Simulation summary

Crystal; Case; Functional; Remark; Result
bare TiN(100); "surface Ti atom (bonded to 5 N, and to Cl of the adsorbate; 0.1 Å below the adsorbate-free surface's top heavy atom; one of 4 alike) beside intact adsorbed HfCl4, coverage 0.86 per nm²"; PBEsol ΔSCF on r2SCAN+rVV10 geometries; "its lab check passed, but had no case like this; its calibration, in a metal, may not carry over"; binding energy of the Ti 2p3/2 photoemission line (zero at the Fermi level, calibrated using one measured line) 454.78 eV
fluorinated anatase TiO2(001), with 4.7 terminal F per nm²; "surface Ti atom (bonded to F and 4 O; 1.4 Å below the surface's top heavy atom; one of 6 alike)"; PBEsol ΔSCF on r2SCAN+rVV10 geometries; "its lab check passed, but had no case like this; the real surface's full reconstruction is left out; its calibration, in a metal, may not carry over; less sure for a transition metal in a compound"; Ti 2p3/2 photoelectron peak position on a vacuum-referenced binding-energy scale calibrated with one experimental line 463.89 eV